DFT results

Task: estimate the DFT (r2SCAN) result for MgSiAsP [I212121].
Answer: shear modulus 35 GPa and Young's modulus 90 GPa

Task: estimate the r2SCAN+rVV10 result for Sb4SeS2 [R-3m].
Answer: shear modulus 21 GPa and Young's modulus 52 GPa

Task: estimate the r2SCAN+rVV10 result for Ga2 S1 Te2 [Cc, #9].
Answer: shear modulus 19 GPa and Young's modulus 48 GPa

Task: estimate the DFT (r2SCAN) result for Al1 C1 Hf3 [Pm-3m, #221].
Answer: shear modulus 81 GPa and Young's modulus 207 GPa

Q: What does DFT (r2SCAN) give for L12 Fe₃Ga?
A: The shear modulus is 62 GPa and the Young's modulus is 166 GPa.

Task: estimate the DFT (r2SCAN) result for Ba1 K2 Sn1 Te4 [I-42m, #121].
Answer: shear modulus 4 GPa and Young's modulus 11 GPa

Q: What does r2SCAN+rVV10 give for Ca6 In1 Zn2 [Immm, #71]?
A: The shear modulus is 16 GPa and the Young's modulus is 40 GPa.

Task: estimate the r2SCAN+U result for Mo2 O23 P4 Si4 [P-1, #2].
Answer: shear modulus 30 GPa and Young's modulus 68 GPa

Task: estimate the DFT (r2SCAN) result for Nb2 Ta1 Te8 V1 [R3m, #160].
Answer: shear modulus 17 GPa and Young's modulus 41 GPa

Q: What does DFT (r2SCAN) give for MnSc4S7 [Cm]?
A: The shear modulus is 44 GPa and the Young's modulus is 113 GPa.

Q: What does DFT (r2SCAN) give for strontium-intercalated graphite (SrC₆)?
A: The shear modulus is 97 GPa and the Young's modulus is 238 GPa.

Task: estimate the DFT (r2SCAN) result for Pt1 Tm3 [Pnma, #62] (no spin).
Answer: shear modulus 19.2 GPa and Young's modulus 52.1 GPa

Q: What does r2SCAN+rVV10 give for AgCuCdSiTe4 [I-4]?
A: The shear modulus is 18 GPa and the Young's modulus is 49 GPa.

Task: estimate the DFT (r2SCAN) result for ScAsTe [P4/nmm].
Answer: shear modulus 34 GPa and Young's modulus 87 GPa

Q: What does DFT (r2SCAN) give for Ba3Ti3O8 [C2/m]?
A: The shear modulus is 89 GPa and the Young's modulus is 222 GPa.

Task: estimate the DFT (r2SCAN) result for Fe3 Ge2 Zr1 [Pmmn, #59].
Answer: shear modulus 49 GPa and Young's modulus 130 GPa

Q: What does DFT (r2SCAN) give for Al2 Mo3 Si4 [C2, #5]?
A: The shear modulus is 147 GPa and the Young's modulus is 355 GPa.

Task: estimate the DFT (r2SCAN) result for Ba4 Ga5 Zn3 [P-6m2, #187].
Answer: shear modulus 19 GPa and Young's modulus 50 GPa

Task: estimate the r2SCAN+rVV10 result for Ag2Zn3 [C2/m].
Answer: shear modulus 29 GPa and Young's modulus 81 GPa

Task: estimate the r2SCAN+U result for Cu3Zn(P2O7)2 [P1].
Answer: shear modulus 49 GPa and Young's modulus 124 GPa

Q: What does DFT (r2SCAN) give for Ga1 Na1 Te4 Zn2 [I-42m, #121]?
A: The shear modulus is 13 GPa and the Young's modulus is 36 GPa.

Q: What does DFT (r2SCAN) give for Sc6As5Te [P63/mmc]?
A: The shear modulus is 58 GPa and the Young's modulus is 143 GPa.

Task: estimate the DFT (r2SCAN) result for spinel CuRh2S4 [Fd-3m].
Answer: shear modulus 37 GPa and Young's modulus 101 GPa

Q: What does r2SCAN+rVV10 give for Au1 O1 Y3 [Pnma, #62]?
A: The shear modulus is 51 GPa and the Young's modulus is 130 GPa.